Calculated properties

phonons alone in r2SCAN, at 300 K gives ThP [Fm-3m] an electron mean free path λ (300 K) of 8.6 nm.
phonons alone in PBEsol, at 300 K predicts that tetragonal CaNiZnGe$_{2}$ [I-4m2] has an electron mean free path λ (300 K) of 8.1 nm.